{"formula": "a-In₂O₃-SnO₂ (29.1 mol% SnO₂, balance In₂O₃)", "xc": "r2SCAN+rVV10", "remark": "a learned potential made the glass", "Cahill-Watson-Pohl minimum thermal conductivity at room temperature [W m-1 K-1]": 0.89, "high-temperature minimum thermal conductivity (Cahill model) [W m-1 K-1]": 0.99, "longitudinal acoustic (LA) sound velocity vLA [km/s]": 4.95, "transverse sound velocity [km/s]": 2.48}
{"formula": "a-SnO₂-In₂O₃-Al₂O₃ (molar ratio 81.7:14.2:4.1)", "xc": "r2SCAN+rVV10", "remark": "a learned potential made the glass", "Cahill-Watson-Pohl minimum thermal conductivity at room temperature [W m-1 K-1]": 0.95, "high-temperature minimum thermal conductivity (Cahill model) [W m-1 K-1]": 1.1, "longitudinal acoustic (LA) sound velocity vLA [km/s]": 5.17, "transverse sound velocity [km/s]": 2.64}
{"formula": "amorphous Pb50Bi30Te20 oxide", "xc": "r2SCAN+rVV10", "remark": "a learned potential made the glass", "Cahill-Watson-Pohl minimum thermal conductivity at room temperature [W m-1 K-1]": 0.35, "high-temperature minimum thermal conductivity (Cahill model) [W m-1 K-1]": 0.36, "longitudinal acoustic (LA) sound velocity vLA [km/s]": 2.25, "transverse sound velocity [km/s]": 1.21}
{"formula": "a-HfO₂-Y₂O₃-La₂O₃ (molar ratio 86.4:10.2:3.4)", "xc": "r2SCAN+rVV10", "remark": "a learned potential made the glass", "Cahill-Watson-Pohl minimum thermal conductivity at room temperature [W m-1 K-1]": 0.91, "high-temperature minimum thermal conductivity (Cahill model) [W m-1 K-1]": 1.0, "longitudinal acoustic (LA) sound velocity vLA [km/s]": 4.78, "transverse sound velocity [km/s]": 2.53}
{"formula": "a-Nb₂O₅-TeO₂ (molar ratio 15.6:84.4)", "xc": "r2SCAN+rVV10", "remark": "a learned potential made the glass", "Cahill-Watson-Pohl minimum thermal conductivity at room temperature [W m-1 K-1]": 0.66, "high-temperature minimum thermal conductivity (Cahill model) [W m-1 K-1]": 0.69, "longitudinal acoustic (LA) sound velocity vLA [km/s]": 3.54, "transverse sound velocity [km/s]": 2.06}
{"formula": "a-Al₂O₃-SiO₂-La₂O₃ (molar ratio 27.6:50.7:21.6)", "xc": "r2SCAN+rVV10", "remark": "a learned potential made the glass", "Cahill-Watson-Pohl minimum thermal conductivity at room temperature [W m-1 K-1]": 0.99, "high-temperature minimum thermal conductivity (Cahill model) [W m-1 K-1]": 1.1, "longitudinal acoustic (LA) sound velocity vLA [km/s]": 5.54, "transverse sound velocity [km/s]": 2.89}
{"formula": "a-Si₀.₆₉Ca₀.₃₁O₀.₇₆N₀.₆₂", "xc": "r2SCAN+rVV10", "remark": "a learned potential made the glass", "Cahill-Watson-Pohl minimum thermal conductivity at room temperature [W m-1 K-1]": 1.2, "high-temperature minimum thermal conductivity (Cahill model) [W m-1 K-1]": 1.5, "longitudinal acoustic (LA) sound velocity vLA [km/s]": 7.04, "transverse sound velocity [km/s]": 3.89}
{"formula": "a-Ta₂O₅-SiO₂-TiO₂ (molar ratio 56.2:32.8:10.9)", "xc": "r2SCAN+rVV10", "remark": "a learned potential made the glass", "Cahill-Watson-Pohl minimum thermal conductivity at room temperature [W m-1 K-1]": 0.76, "high-temperature minimum thermal conductivity (Cahill model) [W m-1 K-1]": 0.82, "longitudinal acoustic (LA) sound velocity vLA [km/s]": 4.06, "transverse sound velocity [km/s]": 2.35}
{"formula": "amorphous Al68Ba32 oxide", "xc": "r2SCAN+rVV10", "remark": "a learned potential made the glass", "Cahill-Watson-Pohl minimum thermal conductivity at room temperature [W m-1 K-1]": 0.84, "high-temperature minimum thermal conductivity (Cahill model) [W m-1 K-1]": 0.92, "longitudinal acoustic (LA) sound velocity vLA [km/s]": 4.88, "transverse sound velocity [km/s]": 2.63}
{"formula": "a-Sb₅₀Se₃₉As₁₁", "xc": "r2SCAN+rVV10", "remark": "a learned potential made the glass; its conductivities tend to be high", "Cahill-Watson-Pohl minimum thermal conductivity at room temperature [W m-1 K-1]": 0.29, "high-temperature minimum thermal conductivity (Cahill model) [W m-1 K-1]": 0.30, "longitudinal acoustic (LA) sound velocity vLA [km/s]": 2.46, "transverse sound velocity [km/s]": 1.34}
{"formula": "amorphous Al60Zr29Lu11 oxide", "xc": "r2SCAN+rVV10", "remark": "a learned potential made the glass", "Cahill-Watson-Pohl minimum thermal conductivity at room temperature [W m-1 K-1]": 1.2, "high-temperature minimum thermal conductivity (Cahill model) [W m-1 K-1]": 1.4, "longitudinal acoustic (LA) sound velocity vLA [km/s]": 6.41, "transverse sound velocity [km/s]": 3.39}
{"formula": "a-B₂₈C₅₃Si₁₉ (density 2.455 g/cm³)", "xc": "r2SCAN+rVV10", "remark": "a learned potential made the glass", "Cahill-Watson-Pohl minimum thermal conductivity at room temperature [W m-1 K-1]": 1.7, "high-temperature minimum thermal conductivity (Cahill model) [W m-1 K-1]": 2.9, "longitudinal acoustic (LA) sound velocity vLA [km/s]": 11.0, "transverse sound velocity [km/s]": 6.58}